First-principles data

Q: What does RPBE on r2SCAN geometries give for vacancy-mediated Mg diffusion in RuTi in Pm-3m (occupying the Ti lattice site, associated with a missing Ti atom) (remark: the same calculation in r2SCAN missed its lab check; may not be converged with the cell's size; an upper bound)?
A: The activation energy of diffusion at a fixed vacancy concentration is 2.70 eV.

Task: estimate the DFT (r2SCAN) result for RhAl in Pm-3m (in shear on (110) along [1-11], other stresses relaxed).
Answer: distance between the Rh-Rh neighbours that the load stretches most (at 17.5% shear strain) 3.297 Å, distance between the Rh-Rh neighbours that the load stretches most (at 21% shear strain) 3.360 Å, distance between the Rh-Rh neighbours that the load stretches most (at 24.5% shear strain) 3.420 Å, distance between the Rh-Rh neighbours that the load stretches most (at 28% shear strain) 3.477 Å and distance between the Rh-Rh neighbours that the load stretches most (at 31.5% shear strain) 3.531 Å

Q: What does HSE06+D3(BJ) give for a near-interface hydrogen interstitial in a-SiO2/ML-MoS2 (site 0.4 Å deep in the MoS2 monolayer from interface 1, bound to 1 O (charge +1) or to 1 H (charge -1)) (remark: one site in one model; its depth differs with its charge)?
A: The net spin moment (charge state +1) is 0.00 μB, the length of the H atom's shortest bond, to O (charge state +1) is 0.987 Å and the intrinsic atomic orbital (IAO) charge of the H atom (charge state +1) is 0.41 e.

Q: What does r2SCAN+rVV10 give for an O atom (bonded to H and C; accepting an H bond from O, donating 2 H bonds to O) of intact adsorbed acetylacetone (enol) on surface-hydroxylated anatase TiO2(001) (4.7 OH_t/nm²) (θ = 0.78 nm⁻²) (remark: the real surface's full reconstruction is left out)?
A: The bond length O-H is 1.02 Å, the bond length O-C is 1.31 Å, the hydrogen-bond length from H to its acceptor (accepted from O) is 2.04 Å, the shortest hydrogen-bond length from H to its acceptor (donated to O) is 1.54 Å and the height above the adsorbate-free surface's top heavy atom is 1.2 Å.

Task: estimate the RPBE ΔSCF on r2SCAN+rVV10 geometries result for a surface Ru atom (bonded to O and 9 Ru, and to Mo of the adsorbate; 1.3 Å below the adsorbate-free surface's top heavy atom) beside intact adsorbed Mo(NtBu)2(NMe2)2 on Ru(0001), with a quarter layer of O in hcp hollows (2×2) (coverage 0.57 per nm²) (remark: its lab check passed, but had no case like this).
Answer: core-level Ru 3d5/2 binding energy (from the Fermi level, calibrated to one measured line) 279.79 eV and core-level Ru 3d5/2 binding-energy shift (relative to the substrate's own line) -0.21 eV

Q: What does HSE06 ΔSCF on r2SCAN+rVV10 geometries give for a C atom (in C10H10Ni; bonded to H and 2 C, and to Si of the surface; one of 2 alike) of reacted NiCp2 (inserted into a surface Si-Si bond) on Si(100)-(2×1) slab with one OH at the same end of every dimer in a row and one H at the opposite end (θ = 0.85 nm⁻²) (remark: not checked against measurements; the surface is metastable, as it has a lower form; other products may be lower)?
A: The core-level C 1s binding-energy shift (relative to C bonded to 4 H in gaseous CH4) is -2.09 eV.

Task: estimate the PBEsol ΔSCF on HSE06 geometries result for an O atom (bonded to 3 Hf at 2.06 to 2.14 Å; 1.9 Å from the defect's centre; 6.9 Å into the amorphous HfO2 from the interface) at an O vacancy (charge +2; 6.6 Å into the amorphous HfO2 from the interface) in a stack of HfO2-covered Si(001) (remark: atoms' shifts narrowly missed their lab check; one small model of the interface; not converged with the cell's size).
Answer: core-level O 1s binding-energy shift (relative to the same atom without the defect) 0.68 eV and initial-state part of the O 1s shift (relative to the same atom without the defect) 0.70 eV

Task: estimate the LC-ωPBE-D3(BJ)/SMD//B3LYP-D4 result for the rupture of the Si–Si bond in Si(SiH3)2F-SiH3 (a cluster representing silicon) by hydrolysis in aqueous medium with H3PO4 as promoter (1 M etchant, 3 more waters treated explicitly, associative channel) (remark: this method missed its lab check).
Answer: Gibbs energy barrier at 25 °C (largest rise from the reactants or any minimum reached first) 123.9 kJ/mol and log10 of the Eyring rate per bond in s⁻¹ (25 °C, 1 mol/L of etchant) -8.9

Task: estimate the DFT-PBEsol result for randomly placed Zn atoms on Ir sites in Ir in Fm-3m (2.9 per 100 lattice sites).
Answer: root-mean-square displacement of the atoms from their lattice sites 0.01 Å and largest principal strain against the perfect crystal at equal volume (in any cell, uncertain by up to 2 points) 0.1 %

Q: What does HSE06-D3//r2SCAN+rVV10 give for AsH3 on Ge(100)(2×1) with a single OH and a single H on each dimer, the OH groups aligned on one side of the row (non-dissociative adsorption, θ = 0.78 nm⁻²) (remark: not checked against measurements)?
A: The adsorption energy (negative if bound) is -0.39 eV.

Task: estimate the DFT (LDA) result for a perovskite SrTiO3/SrHfO3 (110) superlattice (alternating 1 and 3 cation planes, zero stress) (remark: not checked against measurements).
Answer: energy relative to 0.25 perovskite SrTiO3 + 0.75 perovskite SrHfO3 56.6 meV per formula unit

Task: estimate the r2SCAN with half a core hole result for an O atom (neighbours Ga at 1.88 Å (which has 5 O), Ga at 2.08 Å (5 O), In at 2.17 Å (5 O), In at 2.34 Å (5 O); 1.56 Å from the defect) at an O vacancy (charge +2; the missing O was bonded to 2 In and 1 Ga; nearest metals Ga at 2.0 Å, In at 2.1 Å, In at 2.5 Å, In at 3.0 Å and In at 3.2 Å) in amorphous In-Ga mixed oxide with a molar In-to-Ga ratio of 1:2 (smeared by 1 eV, energy axis anchored to the peak position measured for ZnO) (remark: not checked against measurements; a learned potential made the glass).
Answer: peak cross-section of the O K-edge absorption (1st of 2 peaks) 1.36 Mb and peak cross-section of the O K-edge absorption (2nd of 2 peaks) 0.88 Mb

Task: estimate the rev-vdW-DF2 result for an ordered monolayer of the silanetriol C6H7F9O3Si (O-H* + R-Si(OH)3 → O-Si(OH)2R* + H2O, R = 1H,1H,2H,2H-perfluorohexyl) on OH-saturated 4H-SiC(0001), each outermost Si carrying one OH (coverage 2.44 molecules nm⁻², 1 per surface cell) (remark: not checked against measurements; on the hexagonally stacked one of this polytype's two terraces; the silanes aren't cross-linked).
Answer: reaction energy per molecule (from the uncoated surface and the gas, negative if favourable) -1.02 eV and reaction energy per area (from the uncoated surface and the gas, negative if favourable) -2.5 eV/nm²

Task: estimate the DFT (r2SCAN) result for BAs in F-43m (in compression along [110], other stresses relaxed).
Answer: strain energy (at 22% compressive strain) 901.1 meV/atom

Q: What does DFT (r2SCAN) give for S segregated to the coincidence interface between Mo(110) and N-terminated wurtzite AlN(000-1) (solute coverage 1 atom per 0.84 nm², 6:5 coincidence cell, 19.5° rotation, AlN strained 1.4% and -0.6%) (remark: this method missed its lab check; an idealized interface, with no sites tried inside the AlN)?
A: The Rice-Wang change in the work of separation per solute atom (negative if embrittling) (solute on the Mo fracture surface) is -2.16 eV and the change in the work of separation per area (solute on the Mo fracture surface) is -0.41 J/m².

Task: estimate the ωB97M-V/C-PCM//B3LYP-D4 result for the aqueous cleavage of the Si-Ge bond of SiH2-Ge on an edge of a ten-atom cage cut from silicon and capped with H, as on a (100) face, with Si elsewhere (a cluster model of SiGe) by OH⁻ (direct reaction in 1 M etchant without forming an adduct, 3 extra explicit solvent waters) (remark: this method missed its lab check; the change with temperature is unreliable; ωB97M-V's barriers for Ge and SiGe are far above those from measured etch rates).
Answer: log10 of the Eyring rate per bond in s⁻¹ (80 °C, 1 mol/L of etchant) 4.0

Task: estimate the optB86b-vdW result for a bilayer of BiTeCl (Te-Bi-Cl from the bottom) on BiTeCl (Cl-Bi-Te from the bottom) sliding from AcB CbA to AcB AcB stacking (stacking order: bottom → top, anions: uppercase) (remark: not checked against measurements).
Answer: lattice constant (fixed at the lone layer's) 4.236 Å

Q: What does RPBE give for a regular Si-O bond near the interface of SiO2-covered polar Al0.25Ga0.75N faces (1.6 Å into the amorphous SiO2 from interface 1, the metal face, (0001), of Al0.25Ga0.75N against SiO2, total charge 0, reaction: Si-O + HF → Si-F + H-O) (remark: one path at one site in one model; may include a change elsewhere in the stack; not checked against measurements)?
A: The forward barrier is 1.69 eV, the reverse barrier is 2.71 eV and the reaction energy (final less initial state) is -1.02 eV.

Q: What does hybrid DFT (HSE06) give for a Ga vacancy near the interface between HfO2 and GaN(0001) (4.2 Å into GaN from interface 2, N-polarity (000-1) face of GaN touching HfO2, 4 bonds to N) (remark: one site in one model; the defect moves or rebonds away from this site; includes a wider rearrangement of the stack; not converged with the cell's size; this method missed its lab check)?
A: The vertical level above valence band of GaN (charge +4 to +3) is 1.20 eV, the relaxation energy after the vertical transition (charge +4 to +3) is 0.68 eV, the vertical level above valence band of GaN (charge +3 to +4) is -0.14 eV, the relaxation energy after the vertical transition (charge +3 to +4) is 0.66 eV and the mass-weighted displacement ΔQ between the charge states (+4/+3) is 2.1 amu^½ Å.

Q: What does optB88-vdW on rev-vdW-DF2 geometries give for an ordered monolayer of the carboxylic acid C5H10O2 (R-COOH → RCOO* + ½ H2, R = butyl) on bare RuAl(110) (3.19 molecules per nm², 2 per cell) (remark: this kind of calculation missed its lab check; r2SCAN+rVV10's magnetism here may be an artefact; such changes were mostly too negative; noisy by about 0.05 eV)?
A: The change in work function on coating is -1.13 eV.

Q: What does DFT (r2SCAN) give for one Sn atom inserted into an a-C:H network containing 36% hydrogen (q = 0, mean over supercells) (remark: not checked against measurements; the glass is a bond-switching model; a lower path may be missing)?
A: The barrier to migrate 10 Å from its lowest site is 2.78 eV.

Q: What does hybrid DFT (HSE06) give for Hf on Si's site near the interface of SiO2 on the polar faces of 4H-SiC (2.5 Å into the amorphous SiO2 from interface 2, the C face, (000-1), of 4H-SiC against SiO2, at a site bonded to 1 C + 3 O) (remark: one site in one model; one charge is only metastable; includes a wider rearrangement of the stack; its rebonding leaves an atom further out short of a bond; this method missed its lab check)?
A: The transition level above valence band of 4H-SiC (+2/+1) is -0.04 eV, the transition level below conduction band of 4H-SiC (+2/+1) is 3.17 eV, the transition level above valence band of amorphous SiO2 (+2/+1) is 2.22 eV and the transition level below conduction band of amorphous SiO2 (+2/+1) is 5.25 eV.

Q: What does r2SCAN molecular dynamics give for the recoil ejection of HfF from the surface of fluorinated m-HfO2 (001) slab, 7.6 bridging F/nm², then 0.9/nm² O each exchanged for 2 F (E_kick = 27.05 eV away from the surface along its normal, on HfF as a whole incl. bridging ligands, single run, 5 Hf-O, 1 Hf-F and 1 F-Hf anchoring bonds, Hf 2.23 Å below the topmost atom, 1.06 nm² cell, 0 K, fragment tracked as kicked atoms with attached ligands, dissociated ones removed)?
A: The rise of the departing fragment (at 10.11 fs) is 0.51 Å, the rise of the departing fragment (at 21.42 fs) is 1.04 Å, the rise of the departing fragment (at 33.62 fs) is 1.57 Å, the rise of the departing fragment (at 45.36 fs) is 2.05 Å, the rise of the departing fragment (at 58.73 fs) is 2.56 Å and the rise of the departing fragment (at 72.89 fs) is 3.06 Å.

Task: estimate the r2SCAN on PBEsol geometries result for He on an interstitial site at the 90° (edge) 1/2⟨111⟩ dislocation in Ta in Im-3m (Burgers vector b = 1/2⟨111⟩, ξ = ⟨112⟩, glide on (110), linear defect density of 1 per 8.0 Å) (remark: this method missed its lab check).
Answer: binding energy to the dislocation (positive if they attract) 0.62 eV

Q: What does HISS give for a S dopant on an O site in HfZrO4 in Pc (at an O site coordinated by 2 Hf and 2 Zr (mean distance 2.19 Å), magnetic moment 0 μB in charge state +4 and 1 μB in charge state +3, metastable configuration in charge state +3) (remark: it has rearranged away from the named sites; one charge is never the lowest (negative U); an unsure charge correction; this method missed its lab check)?
A: The transition level above valence band (+4/+3) is 3.57 eV and the transition level below conduction band (+4/+3) is 2.93 eV.

Q: What does LAK ΔSCF on r2SCAN geometries give for a Ti atom (bonded to 5 O at 1.75 to 2.18 Å and 1 N at 2.06 Å; bonded to the added O; 1.9 Å into the amorphous Al2O3 from the electrode's outer plane) at interstitial O (1.7 Å into the amorphous Al2O3 from the electrode's outer plane) in a stack of amorphous Al2O3 between TiN(001) electrodes with 5.2 more O per nm² (remark: atoms' shifts narrowly missed their lab check; one small model of the interface; the stack has a lower, rebuilt form; includes a wider rearrangement of the stack; atoms move off their sites; a final state screened by an electron from the metal, up to 1 eV under the poorly screened one)?
A: The core-level Ti 2p3/2 binding energy (from the Fermi level, calibrated to one measured line) is 456.31 eV and the core-level Ti 2p binding-energy shift (relative to the mean line inside the electrode without the defect) is 1.39 eV.

Task: estimate the HISS result for one added water molecule (whole or as two hydroxyls) in amorphous Ga-Zn oxide (Ga:Zn = 5:1) (at a site beside a void where it rests at charge 0 as a whole molecule, with O bonded to Ga at 2.14 Å, Fermi level at the conduction band minimum, against water vapour) (remark: a learned potential made the glass; not checked against measurements, and a related check on crystals missed; without dispersion; one site in one model).
Answer: formation energy (charge 0) -0.17 eV

Task: estimate the ωB97M-V/SMD//B3LYP-D4 result for the second TS of aqueous Ga–O bond scission by the HF/H3O⁺ pair in GaF2(H2O)-OGa(OH)2(H2O) (a molecular model of Ga2O3) (3 further explicit waters, etchant at 1 mol/L, its parts already together, a path on which the metal first binds the new group; at this point: H transfer).
Answer: Ga-O Wiberg bond order (bond to the leaving group) 0.33, intrinsic atomic orbital charge on the central Ga 1.39 e and intrinsic atomic orbital charge on the leaving O -0.69 e

Task: estimate the DFT-PBEsol result for a P dopant on an O site in tetragonal rutile SnO2 (net charge +3, off-centre P in the optimised geometry, akin to an interstitial with an adjacent vacancy).
Answer: distance from P to O (the 2 nearest O among the neighbors of P and of its starting site) 1.65 Å, stretching force constant between P and O (the 2 nearest O among the neighbors of P and of its starting site) 17.9 eV/Å², distance from P to Sn (the nearest Sn among the neighbors of P and of its starting site) 2.41 Å, stretching force constant between P and Sn (the nearest Sn among the neighbors of P and of its starting site) 13.9 eV/Å², distance from P to Sn (the 2nd to 3rd nearest Sn among the neighbors of P and of its starting site) 3.10 Å and stretching force constant between P and Sn (the 2nd to 3rd nearest Sn among the neighbors of P and of its starting site) 1.6 eV/Å²

Task: estimate the r2SCAN on r2SCAN+rVV10 geometries result for 2H-MoTe2:As (P63/mmc, 6.25% Te-site substitution, [As] = 1.6×10²¹ cm⁻³) (bulk layered material, ordered neutral dopants, lattice constants fixed at pristine r2SCAN+rVV10 values, SOC neglected) (remark: not checked against measurements).
Answer: calculated band gap of the undoped host 0.878 eV

Q: What does DFT (r2SCAN) give for interstitial C in zinc-blende InP in F-43m (charge +2)?
A: The on-site force constant of C (softest direction) is 1.6 eV/Å², the on-site force constant of C (intermediate direction) is 1.6 eV/Å² and the on-site force constant of C (stiffest direction) is 54.4 eV/Å².

Task: estimate the r2SCAN on r2SCAN+rVV10 geometries result for a free-standing (010) slab of polar orthorhombic (Pca21) ZrO2 with 6 cation layers (c-polar, 2×1 surface cell (54 Å²), clean faces, 2 La_Zr + 1 V_O, in the middle of the film) (remark: not checked against measurements; the doped film is only metastable).
Answer: solution energy (taking up hexagonal La2O3 and giving off monoclinic ZrO2) 0.008 eV per La and magnitude of the change on doping in the vacuum-level step 0.64 eV